Formula; Case; Method; Remark; ²H C_Q [MHz]; ηQ
a-GaZnO (Ga:Zn = 1:1); "H atom (of a hydroxyl; nearest O at 0.966 and 2.50 Å; its O has Ga at 1.87 Å (which has 4 O), Zn at 2.00 Å (4 O)) at interstitial H (charge +1; as a hydroxyl; nearest metals Ga at 2.4 Å, Zn at 2.6 Å, Ga at 3.2 Å, Zn at 3.4 Å and Zn at 3.6 Å)"; DFT-r2SCAN; "such values missed their lab check, which had only other elements; a learned potential made the glass; includes a lasting rearrangement of the glass"; 0.301; 0.06